## CsNaMnS3 in Cmcm
r²SCAN+rVV10 results
average QTAIM atomic volume of Cs: 36.5 Å^3
average QTAIM atomic volume of Na: 9.4 Å^3
average QTAIM atomic volume of Mn: 10.2 Å^3
average QTAIM atomic volume of S: 31.3 Å^3

## SrZn5 in P6/mmm
r2SCAN results
average QTAIM atomic volume of Sr: 18.7 Å^3
average QTAIM atomic volume of Zn: 18.1 Å^3

## Y3Sc2Mg3 in Immm
r2SCAN results
average QTAIM atomic volume of Y: 25.5 Å^3
average QTAIM atomic volume of Sc: 23.5 Å^3
average QTAIM atomic volume of Mg: 31.0 Å^3

## Nb13Au3 in Amm2
r2SCAN results
average QTAIM atomic volume of Nb: 16.9 Å^3
average QTAIM atomic volume of Au: 22.2 Å^3

## Ti3Cu4Al2 in P-3m1
r2SCAN results
average QTAIM atomic volume of Ti: 11.2 Å^3
average QTAIM atomic volume of Cu: 17.3 Å^3
average QTAIM atomic volume of Al: 11.2 Å^3

## (NH4)2NaRh(NO2)6 in Fm-3
r2SCAN results
average QTAIM atomic volume of Na: 9.6 Å^3
average QTAIM atomic volume of Rh: 12.4 Å^3
average QTAIM atomic volume of N: 8.7 Å^3
average QTAIM atomic volume of H: 2.6 Å^3
average QTAIM atomic volume of O: 14.8 Å^3

## Y2NiSb in Amm2
r2SCAN results
average QTAIM atomic volume of Y: 17.2 Å^3
average QTAIM atomic volume of Ni: 26.7 Å^3
average QTAIM atomic volume of Sb: 34.5 Å^3

## RbK2TaTe4 in I-42m
r²SCAN+rVV10 results
average QTAIM atomic volume of Rb: 29.9 Å^3
average QTAIM atomic volume of K: 23.8 Å^3
average QTAIM atomic volume of Ta: 18.8 Å^3
average QTAIM atomic volume of Te: 54.1 Å^3

## Zr4CAs2N in P-3m1
r2SCAN results
average QTAIM atomic volume of Zr: 13.1 Å^3
average QTAIM atomic volume of C: 15.7 Å^3
average QTAIM atomic volume of As: 23.9 Å^3
average QTAIM atomic volume of N: 13.7 Å^3

## La2Y3Se4 in Immm
r²SCAN+rVV10 results
average QTAIM atomic volume of La: 28.5 Å^3
average QTAIM atomic volume of Y: 20.0 Å^3
average QTAIM atomic volume of Se: 31.7 Å^3

## CaLaAu4Zn2 in P4/mmm
r2SCAN results
average QTAIM atomic volume of Ca: 12.1 Å^3
average QTAIM atomic volume of La: 19.9 Å^3
average QTAIM atomic volume of Au: 25.6 Å^3
average QTAIM atomic volume of Zn: 16.4 Å^3

## CaMoB3 in P21/m
r2SCAN results
average QTAIM atomic volume of Ca: 12.6 Å^3
average QTAIM atomic volume of Mo: 15.1 Å^3
average QTAIM atomic volume of B: 10.0 Å^3

## SrNi2F8 in C2
r²SCAN+U results
average QTAIM atomic volume of Sr: 17.2 Å^3
average QTAIM atomic volume of Ni: 7.1 Å^3
average QTAIM atomic volume of F: 13.1 Å^3

## CaMn2O4 in P-1
r²SCAN+U results
average QTAIM atomic volume of Ca: 12.2 Å^3
average QTAIM atomic volume of Mn: 8.6 Å^3
average QTAIM atomic volume of O: 14.5 Å^3

## LuAuSi in P-6m2
r2SCAN results
average QTAIM atomic volume of Lu: 14.2 Å^3
average QTAIM atomic volume of Au: 24.9 Å^3
average QTAIM atomic volume of Si: 17.9 Å^3

## Co2FeSe4 in C2/m
r2SCAN results
average QTAIM atomic volume of Co: 10.3 Å^3
average QTAIM atomic volume of Fe: 11.1 Å^3
average QTAIM atomic volume of Se: 22.5 Å^3